| Compound | System | Method | Remark | Initial-state ΔBE(Ga 1s) vs. the Ga mean in the defect-free film [eV] | Ga 1s BE shift (initial state only, same atom, defective minus pristine) [eV] |
|---|---|---|---|---|---|
| amorphous Ga2O3 | Ga atom (bonded to 4 O; to 5 O without the defect; 1.93 Å from the defect) at an O vacancy (charge 0; the missing O was bonded to 3 Ga; nearest metals Ga at 1.3 Å, Ga at 1.8 Å, Ga at 1.9 Å, Ga at 3.2 Å and Ga at 3.4 Å) | r²SCAN | not checked against measurements; a learned potential made the glass; includes a lasting rearrangement of the glass; with the core hole its sign may differ | 0.43 | 0.52 |
| a-GaZnO (Ga:Zn = 1:1) | Ga atom (bonded to 4 O; 3.46 Å from the defect) at interstitial H (charge -1; as a hydroxyl; nearest metals Zn at 2.3 Å, Ga at 2.3 Å, Ga at 2.5 Å, Ga at 3.2 Å and Zn at 3.3 Å) | r²SCAN | not checked against measurements; a learned potential made the glass; it may ionize in a larger cell; metals trap two of the electrons, and in HSE06 such forms are almost never as stable as charge +1; includes a lasting rearrangement of the glass; without the cell's charged background, about 0.2 eV higher per unit of positive charge; with the core hole its sign may differ | -0.32 | -0.01 |
| InGaZnO4 (amorphous, low density, 4.75 g/cm³) | Ga atom (neighbours O at 1.82, 1.84 and 1.88 Å; H at 1.73 Å; nearest metal Zn at 2.96 Å; 1.7 Å from the defect) at an O vacancy holding one H (charge +1; as H on metal; the missing O was bonded to 2 Ga and 1 Zn; nearest metals Ga at 1.7 Å, Ga at 1.9 Å, Zn at 2.3 Å, Ga at 3.6 Å and In at 3.8 Å) | r²SCAN | not checked against measurements; a learned potential made the glass; without the cell's charged background, about 0.2 eV higher per unit of positive charge; with the core hole its sign may differ | 0.78 | 1.04 |
| a-GaZnO (Ga:Zn = 5:1) | Ga atom (bonded to 4 O; 2.30 Å from the defect) at interstitial H (charge -1; as a hydroxyl; nearest metals Ga at 2.3 Å, Zn at 2.4 Å, Ga at 2.5 Å, Ga at 2.6 Å and Ga at 2.7 Å) | r²SCAN | not checked against measurements; a learned potential made the glass; metals trap two of the electrons, and in HSE06 such forms are almost never as stable as charge +1; includes a lasting rearrangement of the glass; without the cell's charged background, about 0.2 eV higher per unit of positive charge; with the core hole its sign may differ | 0.71 | 0.30 |
| amorphous indium gallium zinc oxide with an atomic ratio of In:Ga:Zn = 1:3:2 | Ga atom (bonded to 4 O; 2.71 Å from the defect) at an O vacancy holding two H (charge 0; as two H on metals; the missing O was bonded to 1 In, 1 Ga and 2 Zn; nearest metals Zn at 1.7 Å, Ga at 1.9 Å, Zn at 2.3 Å, In at 2.4 Å and Zn at 3.5 Å) | r²SCAN | not checked against measurements; a learned potential made the glass; with the core hole its sign may differ | 0.27 | 0.00 |
| amorphous indium gallium zinc oxide with an atomic ratio of In:Ga:Zn = 5:1:6 | Ga atom (bonded to 4 O; 3.78 Å from the defect) at interstitial H (charge +1; as a hydroxyl; nearest metals Zn at 2.6 Å, Ga at 2.7 Å, Zn at 2.8 Å, Zn at 2.8 Å and In at 2.9 Å) | r²SCAN | not checked against measurements; a learned potential made the glass; without the cell's charged background, about 0.2 eV higher per unit of positive charge; with the core hole its sign may differ | 0.08 | 0.14 |
| amorphous indium gallium zinc oxide with an atomic ratio of In:Ga:Zn = 1:2:1 | Ga atom (bonded to 4 O; 2.61 Å from the defect) at interstitial H (charge -1; as a hydroxyl; nearest metals Ga at 2.5 Å, Ga at 2.6 Å, Ga at 2.6 Å, In at 2.7 Å and Ga at 3.4 Å) | r²SCAN | not checked against measurements; a learned potential made the glass; metals trap two of the electrons, and in HSE06 such forms are almost never as stable as charge +1; includes a lasting rearrangement of the glass; without the cell's charged background, about 0.2 eV higher per unit of positive charge; with the core hole its sign may differ | 0.09 | 0.01 |
| amorphous indium gallium zinc oxide with an atomic ratio of In:Ga:Zn = 2:1:1 | Ga atom (bonded to 4 O; 2.35 Å from the defect) at interstitial H (charge -1; as H on metal; nearest metals In at 1.8 Å, Ga at 2.4 Å, In at 2.6 Å, In at 3.2 Å and Zn at 3.4 Å) | r²SCAN | not checked against measurements; a learned potential made the glass; usually not the lowest form at this charge; includes a lasting rearrangement of the glass; without the cell's charged background, about 0.2 eV higher per unit of positive charge; with the core hole its sign may differ | 0.01 | 0.16 |
| a-InGaO (In:Ga = 1:1) | Ga atom (bonded to 4 O; 2.67 Å from the defect) at an O vacancy (charge +2; the missing O was bonded to 1 In and 2 Ga; nearest metals Ga at 1.8 Å, In at 2.3 Å, Ga at 2.7 Å, Ga at 2.8 Å and In at 3.2 Å) | r²SCAN | not checked against measurements; a learned potential made the glass; includes a lasting rearrangement of the glass; without the cell's charged background, about 0.2 eV higher per unit of positive charge; with the core hole its sign may differ | 0.13 | 0.31 |
| amorphous indium gallium zinc oxide with an atomic ratio of In:Ga:Zn = 1:4:1 | Ga atom (bonded to 4 O; 2.96 Å from the defect) at an O vacancy (charge 0; the missing O was bonded to 1 In and 2 Ga; nearest metals Ga at 1.6 Å, Ga at 1.7 Å, In at 2.0 Å, Ga at 3.0 Å and Ga at 3.3 Å) | r²SCAN | not checked against measurements; a learned potential made the glass; with the core hole its sign may differ | 0.08 | -0.07 |
| a-GaZnO (Ga:Zn = 2:1) | Ga atom (bonded to 4 O; 3.12 Å from the defect) at interstitial H (charge -1; as H on metal; nearest metals Zn at 1.7 Å, Zn at 1.8 Å, Zn at 1.9 Å, Ga at 3.1 Å and Ga at 3.5 Å) | r²SCAN | not checked against measurements; a learned potential made the glass; usually not the lowest form at this charge; includes a lasting rearrangement of the glass; without the cell's charged background, about 0.2 eV higher per unit of positive charge; with the core hole its sign may differ | 0.02 | 0.00 |
| amorphous In-Ga-Zn oxide (In:Ga:Zn = 2:1:3) | Ga atom (bonded to 4 O; to 5 O without the defect; 2.29 Å from the defect) at an O vacancy holding one H (charge +1; as H on metal; the missing O was bonded to 2 In, 1 Ga and 1 Zn; nearest metals In at 2.1 Å, In at 2.3 Å, Ga at 2.3 Å, Zn at 3.0 Å and Zn at 3.4 Å) | r²SCAN | not checked against measurements; a learned potential made the glass; without the cell's charged background, about 0.2 eV higher per unit of positive charge; with the core hole its sign may differ | 0.06 | 0.22 |
| amorphous indium gallium zinc oxide with an atomic ratio of In:Ga:Zn = 1:1:4 | Ga atom (bonded to 4 O; 3.37 Å from the defect) at interstitial H (charge -1; as a hydroxyl; nearest metals Zn at 2.2 Å, Zn at 2.4 Å, Zn at 2.4 Å, Ga at 2.6 Å and In at 2.9 Å) | r²SCAN | not checked against measurements; a learned potential made the glass; it may ionize in a larger cell; metals trap two of the electrons, and in HSE06 such forms are almost never as stable as charge +1; without the cell's charged background, about 0.2 eV higher per unit of positive charge; with the core hole its sign may differ | -0.97 | -0.42 |
| amorphous indium gallium zinc oxide with an atomic ratio of In:Ga:Zn = 1:1:2 | Ga atom (bonded to 4 O; 3.26 Å from the defect) at interstitial H (charge -1; as H on metal; nearest metals Zn at 1.7 Å, In at 1.9 Å, Zn at 3.2 Å, Ga at 3.3 Å and Ga at 3.3 Å) | r²SCAN | not checked against measurements; a learned potential made the glass; usually not the lowest form at this charge; without the cell's charged background, about 0.2 eV higher per unit of positive charge; with the core hole its sign may differ | -0.04 | 0.02 |
| amorphous indium gallium zinc oxide with an atomic ratio of In:Ga:Zn = 1:3:6 | Ga atom (bonded to 4 O; to 5 O without the defect; 2.86 Å from the defect) at an O vacancy (charge +2; the missing O was bonded to 1 Ga and 3 Zn; nearest metals Zn at 2.1 Å, Zn at 2.4 Å, Ga at 2.5 Å, Ga at 2.9 Å and Zn at 3.2 Å) | r²SCAN | not checked against measurements; a learned potential made the glass; the structure isn't a minimum in HSE06; includes a lasting rearrangement of the glass; without the cell's charged background, about 0.2 eV higher per unit of positive charge; with the core hole its sign may differ | -0.03 | -0.02 |
| amorphous indium gallium zinc oxide with an atomic ratio of In:Ga:Zn = 2:3:1 | Ga atom (bonded to 4 O; 2.49 Å from the defect) at interstitial H (charge -1; as H on metal; nearest metals Ga at 1.6 Å, Zn at 1.7 Å, Ga at 2.5 Å, Ga at 3.0 Å and In at 3.0 Å) | r²SCAN | not checked against measurements; a learned potential made the glass; usually not the lowest form at this charge; includes a lasting rearrangement of the glass; without the cell's charged background, about 0.2 eV higher per unit of positive charge; with the core hole its sign may differ | 0.05 | 0.14 |